DFT results

When Zr2K2O5 in C2/m is calculated with DFT-r2SCAN, the lowest photon energy hν with α ≥ 10 μm⁻¹ is 5.502 eV, the reflectivity R(λ = 589 nm) is 8.620 %, the 589 nm refractive index is 1.831, the extinction coefficient k at 589 nm is 0.000, the 193 nm refractive index is 2.542 and the extinction coefficient k at 193 nm is 0.595.
When ZnCdHgSe3 in Imm2 is calculated with DFT-HSE06, the calculated bandgap is 1.09 eV.
When Ca2ScPd4Ge3 in P-4m2 is calculated with DFT-PBEsol, the DOS within ~0.2 eV of EF is 0.525 states/eV per atom, the G_VRH is 29.16 GPa, the Young's modulus (Voigt–Reuss–Hill average) is 79.64 GPa, the C11 is 126.1 GPa, the C12 is 66.48 GPa and the C13 is 93.30 GPa.
When PtSn2Te6 in P-3m1 is calculated with DFT-r2SCAN, the calculated bandgap is 0.00 eV.
When CrVCaB6 in Imm2 ((001)-plane biaxial strain: -0.8%) is calculated with DFT-PBEsol, the DOS within ~0.2 eV of EF is 0.367 states/eV per atom, the ΔE vs. the undeformed cell is 1.633 meV per atom and the half-trace of the in-plane stress tensor (compression negative) is -3.587 GPa.
When ScInGaAlS6 in R3 is calculated with DFT-PBEsol, the C33 is 109.6 GPa, the C44 is 24.23 GPa, the polycrystalline Poisson's ratio ν (Hill average) is 0.310, the longitudinal acoustic velocity (polycrystalline average) is 5.323 km s⁻¹, the transverse wave speed cT in a polycrystalline solid is 2.791 km s⁻¹ and the Debye temperature from elastic constants is 345.8 K.
We ran DFT-PBEsol on Al4AgCu3O8 in R-3m and found that its B0 is 178 GPa.
When MoMn4Ti in F-43m is calculated with PET-OMat-S (machine-learned potential), the min. optical phonon freq. at Γ (imag. as negative) is 121.3 cm^-1.
We ran DFT-PBEsol on scheelite-type BaWO4 in I41/a (-3.6% uniaxial strain along [001]) and found that its ΔE vs. the undeformed cell is 4.458 meV per atom and its uniaxial normal stress (compression negative) is -2.142 GPa.
We ran DFT-PBEsol on Ni2Mn3Cr in Amm2 ((001)-plane biaxial strain: +2.4%) (remark: doubtful: two programs disagree under PBEsol) and found that its extinction coefficient k at 589 nm is 5.654 and its extinction coefficient k at 193 nm is 2.105.
When TiCaF5 in C2/c is calculated with HISS, the maximum local spin moment is 0.770 Bohr magnetons.
We ran PET-OMat-S (machine-learned potential) on Fe3CrZr4 in P4/mmm and found that its volume is 16.3 Å³/atom.